DFT results

| Crystal | Symmetry | System | experimental value | Method | Result |
|---|---|---|---|---|---|
| (001) Ni4Pd3Cu surface | P4mm | - | - | DFT (r2SCAN) | surface energy 1.67 J/m² |
| Co6Ga5Ge | Cmmm | - | - | DFT (r2SCAN) | gain of a spin spiral over the lowest collinear order 0.0 meV per magnetic atom; angle from collinear of the spiral's nearest spins that turn 0.00 °; twist of the spin spiral 0 ° per nm |
| Fe2SiO4 | R3m | - | Fe2SiO4 (fayalite, Pnma): ordered moment 4 μB (for Fe, 10 K, M2 site, neutron diffraction) | DFT (r2SCAN) | largest atomic moment 3.54 μB; magnetisation 1.36 T; lead of parallel spins over the best other order 6 meV per magnetic atom |
| (01-12) NiZnP2 surface | P-3m1 | nonmagnetic calculation | - | DFT (r2SCAN) | surface energy 0.68 J/m² |
| Bi2SnS5 | P2_1/m | - | - | DFT (r2SCAN) | net moment 0.00 μB per atom |
| Nb12Mn3Fe | Fm-3 | - | - | DFT (PBEsol) | density 8.71 g/cm³; energy above competing phases 82 meV/atom; states at Fermi level 0.89 per eV per atom |
| Fe5AsN4 | Pmm2 | - | - | r2SCAN+rVV10 | density 5.88 g/cm³; energy above competing phases 60 meV/atom; cohesive energy 4.80 eV/atom; states at Fermi level 0.19 per eV per atom |
| (201) TaFe4P2 surface | P4_2/mnm | - | - | DFT (r2SCAN) | work function 4.43 eV |
| WFeSi | Ama2 | - | - | DFT (r2SCAN) | energy of formation -0.27 eV per atom |
| Cu2SiO3 | C2 | - | - | DFT (r2SCAN) | volume 12.4 Å³ per atom |
| AuRhO2 | R-3m | - | - | r2SCANh | volume 12.6 Å³ per atom |
| ScAs3S6 | R3 | - | - | r2SCAN+rVV10 | energy of formation -0.60 eV per atom |